Compound & Space group & Case & Theory & Remark & Result \\
\hline
anatase (titanium(IV) oxide) & - & interstitial H atom next to N replacing O (Hᵢ–N_{O}), q = 0 & DFT (r2SCAN) & - & 2-atom average of the Ti net atomic charge (Bader) at 2.1 Å from the defect center 2.29 e; Bader charge on a single Ti atom at 2.2 Å from the defect centre 2.30 e; 2-atom average of the O net atomic charge (Bader) at 2.4 Å from the defect center -1.17 e; 3-atom average of the O net atomic charge (Bader) at 2.7 Å from the defect center -1.17 e; Bader charge on a single O atom at 2.9 Å from the defect centre -1.18 e; 2-atom average of the O net atomic charge (Bader) at 3.1 Å from the defect center -1.16 e \\
TiSi₂(001) (Strukturbericht C54, clean surface) & - & surface Ti atom (bonded to 8 Si, and to C of the adsorbate; level with the adsorbate-free surface's top heavy atom) beside intact adsorbed pyridine, surface coverage 0.64 nm⁻² & r2SCAN on r2SCAN+rVV10 geometries & the thin slab distorts; the surface is metastable, as it has a lower form & net Bader charge of the titanium atom in the ground state 1.26 e; Bader charge on core-ionised Ti, counting the hole's positive charge 0.87 e \\
one Ti atom on a free-standing 1H-MoS₂ sheet with an O impurity on one S site of the upper surface & - & adsorbed from above & r2SCAN+rVV10 & - & Ti Bader charge 1.49 e; site-projected moment of Ti (Hirshfeld scheme) 1.00 μB; total magnetic moment 2 μB; r_min(Ti–O) 1.79 angstrom; r_min(Ti–S) 2.40 angstrom; r_min(Ti–Mo) 2.56 angstrom \\
tetragonal SrTiO3 & I4/mcm & W on Ti's site, charge +2, atom: Ti with 6 O at 1.93 to 1.98 Å, 5.5 Å from the defect & DFT (r2SCAN) & - & net Bader charge on Ti in the ground state 2.30 e; Bader charge difference Δq of Ti (defective minus pristine crystal) 0.01 e \\
moly disilicide & I4/mmm, No. 139 & vacancy-assisted Ti migration, on the Mo sublattice, in a pair with one Mo vacancy & DFT (r2SCAN) & a structure wasn't relaxed in its final electronic state & net atomic charge of Ti from Bader analysis, lowest-energy state 1.18 e; m_Ti, lowest-energy state 0.0 μB; defect-induced volume change upon relaxation, lowest-energy state -1.9 Å3; d_min(Ti-Si) in the lowest-energy configuration 2.58 angstrom; d_min(Ti-Mo) in the lowest-energy configuration 3.20 angstrom \\
O-enriched TiN(001)/monoclinic HfO₂(010)/TiN(001) heterostructure (O excess of 3.7 nm⁻²) & - & Ti atom (bonded to 2 O at 1.91 to 2.51 Å and 5 N at 2.11 to 2.40 Å; bonded to the added O; 0.3 Å outside the electrode's outer plane) at interstitial O (2.0 Å into the monoclinic HfO2(010) from the electrode's outer plane) in a stack & DFT (r2SCAN) & one small model of the interface; includes a wider rearrangement of the stack & ground-state net Bader charge on the titanium atom 2.05 e \\
elemental ruthenium & P6₃/mmc, No. 194 & Ti substituting for Ru at the unstable stacking fault for 1/3[1̄21̄0] slip on (101̄0) & DFT (r2SCAN) & - & Bader charge on Ti at the site closest to the fault plane 1.47 e; distance between titanium and its closest atom, for Ti on the site nearest the fault plane 2.506 angstrom; Bader charge of Ti far from the fault 1.45 e; shortest interatomic distance to Ti at a site far from the fault 2.658 angstrom; relaxation volume at a bulk-like site far from the fault plane 1.9 Å3 \\
metallic rhodium & Fm3̄m, No. 225 & vacancy-assisted Ti migration, on the Rh sublattice, in a pair with one Rh vacancy & DFT (r2SCAN) & - & q_Bader(Ti) at the transition state 1.51 e; Ti magnetic moment at the saddle point 0.0 μB; relaxation volume ΔV_rel at the transition state -1.1 Å3; shortest Ti-Rh interatomic distance at the saddle point 2.36 angstrom \\
copper & Fm3̄m, No. 225 & cleavage fracture on a (111) plane decorated with Ti_Cu substitutional defects, titanium sheet concentration 4.52/nm², equivalent to 1 in every 4 primitive planar cells, neutral supercell, to be split at an interlayer distance of 2.06 Å, Ti in the still intact crystal & DFT (r2SCAN) & - & net Bader charge of titanium 1.34 e; shortest titanium-copper distance 2.527 angstrom; expansion perpendicular to the sheet 0.13 angstrom \\
bare TiN(111), ending in Ti & - & surface Ti atom (bonded to 6 N; 2.3 Å below the surface's top heavy atom; one of 12 alike) & r2SCAN on r2SCAN+rVV10 geometries & - & net Bader charge of the titanium atom in the ground state 1.77 e; Bader charge on core-ionised Ti, counting the hole's positive charge 1.41 e \\
Si & Fd-3m & Ti on Si's site at the intrinsic stacking fault on (111), charge 0 & r2SCAN (VASP) & - & Bader charge on Ti at the site closest to the fault plane 1.2 e; distance from Ti on the site closest to the fault plane to its nearest Si neighbor 2.508 angstrom; off-center displacement of Ti at the site closest to the fault plane 0.02 angstrom; Bader charge of Ti far from the fault 1.2 e; minimum Ti–Si distance far from the fault plane 2.502 angstrom; off-center displacement of Ti far from the fault 0.00 angstrom \\
Ti adatom on a free-standing GaSe monolayer containing a single top-layer Se vacancy & - & initial adsorption site, atom arriving from below & r2SCAN+rVV10 & - & Ti Bader charge 1.29 e; site-projected moment of Ti (Hirshfeld scheme) 1.30 μB; total magnetic moment 2 μB; r_min(Ti–Se) 2.48 angstrom; r_min(Ti–Ga) 2.49 angstrom \\
copper dialuminide & I4/mcm, No. 140 & substitutional-interstitial Ti-F pair (Ti on the Al site), θ phase structure, 96-site supercell, 3.93 Å apart, sharing 1 host neighbour, F beside 2 Al & DFT (r2SCAN) & leaves out electrons at density maxima between the atoms & net Bader charge of titanium 1.13 e; net Bader charge of fluorine -1.02 e \\
OH-terminated amorphous Al₂O₃ (7.2 OH nm⁻²) & - & Ti atom (bonded to 4 Cl, and to 2 O of the surface) of intact adsorbed TiCl4, surface coverage 0.90 nm⁻² & r2SCAN on r2SCAN+rVV10 geometries & one small patch, and a learned potential made the glass; the surface is metastable, as it has a lower form & net Bader charge of the titanium atom in the ground state 2.11 e \\
tungsten silicide & I4/mmm, No. 139 & vacancy-assisted Ti migration, on the W sublattice, in a pair with one W vacancy & DFT (r2SCAN) & - & net atomic charge of Ti from Bader analysis, lowest-energy state 1.18 e; m_Ti, lowest-energy state 0.0 μB; defect-induced volume change upon relaxation, lowest-energy state -1.9 Å3; d_min(Ti-Si) in the lowest-energy configuration 2.58 angstrom; d_min(Ti-W) in the lowest-energy configuration 3.21 angstrom \\
monoclinic HfO2 & P21/c & interstitial Ti, charge +2, atom: Ti with 6 O at 1.93 to 2.50 Å and 2 Hf at 2.53 Å, part of the defect & DFT (r2SCAN) & the ground state's spin is unsure & net Bader charge on Ti in the ground state 1.62 e \\
amorphous ZrO₂ layer between (001)-oriented TiN electrodes with an additional 5.2 oxygen atoms per square nanometre & - & Ti atom (bonded to 1 O at 1.83 Å and 5 N at 2.12 to 2.33 Å; in the electrode's outer plane) in a stack & DFT (r2SCAN) & one small model of the interface & ground-state net Bader charge on the titanium atom 2.07 e \\